We ran DFT (r2SCAN) on a neutral Ni antisite on the Co site in intermetallic Fe₅Co₂Ni (space group #139) (32-atom cell) and found that its mean outward displacement of first-shell atoms from the defect site is 0.011 angstrom and its maximum displacement of a host atom from its unrelaxed position is 0.018 angstrom. When NbPtGe (niobium platinum germanide) (space group #187) is calculated with PBEsol+DMFT, the largest long-lived d-shell local moment in the paramagnetic state is 0.158 μ_B, the maximum short-time (τ = 0) d-shell moment is 1.747 μ_B and the quasiparticle mass enhancement 1/Z is 1.107. We ran vdW-DF-cx on Sn substituting for Al (6-fold site) in intermetallic Cu₂Al₃ (space group #164) (1 in 18) and found that its N(E) within ~0.4 eV of EF is 0.281 states/eV per atom. We ran hybrid DFT (HSE06) on a neutral Ag monovacancy (5-fold site) in intermetallic BaAg₃In₄ (space group #123) (32-atom cell, from the pure elements) (remark: doubtful: it includes the strain energy of another functional's geometry) and found that its ΔEf is 0.6 eV. We ran HSE12s on a neutral Au monovacancy in YAuSi (yttrium gold silicide) (space group #187) (36-atom cell) and found that its N(E) within ~0.4 eV of EF is 0.474 states/eV per atom. When a slab model of the (001) surface of intermetallic Fe₂Pt (about 11 Å thick, with Cu for the outermost Fe) is calculated with DFT (LDA) (remark: doubtful), the N(E) within ~0.2 eV of EF is 0.735 states/eV per atom and the spin polarization near the Fermi level is -64.38 %. We ran DFT (PBEsol) on N substituting for O (site 4 of 6) in RbMnO₂ (rubidium manganese oxide) (space group #2) (1 in 12) (remark: not the ground state) and found that its substitution energy is 2.9 eV. We ran hybrid DFT (HSE06) on a neutral Ga antisite on the Ge site in La₃Ga₃Ge (lanthanum gallium germanide) (space group #44) (35-atom cell, from the pure elements) (remark: doubtful: it includes the strain energy of another functional's geometry) and found that its ΔEf is 0.4 eV.